{"formula": "La4CdGa3", "sg": "Cm", "xc": "r²SCAN", "bulk modulus [GPa]": 47}
{"formula": "GdIn6GaSe20", "sg": "P1", "xc": "r²SCAN+rVV10", "bulk modulus [GPa]": 18}
{"formula": "Co4Rh5Zn", "sg": "P4/mmm", "xc": "r²SCAN", "bulk modulus [GPa]": 217}
{"formula": "Cs2Sb2As4Te", "sg": "P-1", "xc": "r²SCAN+rVV10", "bulk modulus [GPa]": 12}
{"formula": "BaCu2GeSe2S2", "sg": "P3_121", "xc": "r²SCAN", "bulk modulus [GPa]": 57}
{"formula": "Mg2TaBO6", "sg": "Pnma", "xc": "r²SCAN", "bulk modulus [GPa]": 169}
{"formula": "CsCuThTe3", "sg": "Cmcm", "xc": "r²SCAN+rVV10", "bulk modulus [GPa]": 25}
{"formula": "BSe", "sg": "R-3m", "xc": "r²SCAN+D4", "bulk modulus [GPa]": 49}
{"formula": "In2(CN2)3", "sg": "R-3c", "xc": "r²SCAN+rVV10", "bulk modulus [GPa]": 81}
{"formula": "FeTi4Sn3O16", "sg": "Cmmm", "xc": "r²SCAN+U", "bulk modulus [GPa]": 210}
{"formula": "RbBa2O(PO4)", "sg": "I4/mcm", "xc": "r²SCAN", "bulk modulus [GPa]": 65}
{"formula": "NiPdSi2", "sg": "P2_1/m", "xc": "r²SCAN", "bulk modulus [GPa]": 173}
{"formula": "Bi2SbTe3", "sg": "P-3m1", "xc": "r²SCAN+rVV10", "bulk modulus [GPa]": 32}
{"formula": "CaMg14CoO16", "sg": "Pmmm", "xc": "r²SCAN+U", "bulk modulus [GPa]": 163}
{"formula": "Pd5Au4Sn", "sg": "Cmmm", "xc": "GGA-PBEsol", "bulk modulus [GPa]": 183}
{"formula": "KMn2(PO4)3", "sg": "P2_13", "xc": "r²SCAN+U", "bulk modulus [GPa]": 117}
{"formula": "Ba3Cu3Sc3InO12", "sg": "I222", "xc": "r²SCAN+U", "bulk modulus [GPa]": 131}
{"formula": "CoZn3Ga", "sg": "R-3m", "xc": "r²SCAN", "bulk modulus [GPa]": 97}
{"formula": "BaBeO2", "sg": "R-3c", "xc": "r²SCAN", "bulk modulus [GPa]": 78}
{"formula": "YCuSb", "sg": "P6_3/mmc", "xc": "r²SCAN", "bulk modulus [GPa]": 81}
{"formula": "Mg3Se2S", "sg": "Immm", "xc": "r²SCAN+rVV10", "bulk modulus [GPa]": 72}
{"formula": "SrZrVGeO", "sg": "P4/nmm", "xc": "r²SCAN", "bulk modulus [GPa]": 121}
{"formula": "Ni3SnGe", "sg": "Pmma", "xc": "r²SCAN", "bulk modulus [GPa]": 159}
{"formula": "Li3Ga2N3", "sg": "P3m1", "xc": "r²SCAN", "bulk modulus [GPa]": 129}
{"formula": "6H-AlN", "xc": "r²SCAN", "bulk modulus [GPa]": 210, "lab value": "AlN (hexagonal, P63mc): bulk modulus = 207.9 GPa"}
{"formula": "TlBa2F7", "sg": "P212121", "xc": "r²SCAN", "bulk modulus [GPa]": 60}
{"formula": "Lu2Ac3Al3O12", "sg": "Ia-3d", "xc": "r²SCAN", "bulk modulus [GPa]": 146}
{"formula": "ZrGeSb", "sg": "P4/nmm", "xc": "GGA-PBEsol", "bulk modulus [GPa]": 110}
{"formula": "Ca2YTh3Sb6", "sg": "C2/m", "xc": "r²SCAN", "bulk modulus [GPa]": 60}
{"formula": "Sb2SiO5", "sg": "C2/c", "xc": "r²SCAN", "bulk modulus [GPa]": 64}
{"formula": "LiMg2Al9Sb8Te4", "sg": "I222", "xc": "r²SCAN+rVV10", "bulk modulus [GPa]": 48}
{"formula": "ScAsO3", "sg": "Pnma", "xc": "r²SCAN", "bulk modulus [GPa]": 137}